DFT results

Si2C3, (001) slab, around 8 Å in thickness by PBEsol => work function 5.35 eV
Al3Cu2 (10-10) (P-3m1, trigonal), film thickness 7.2 Å by LDA => work function 4.63 eV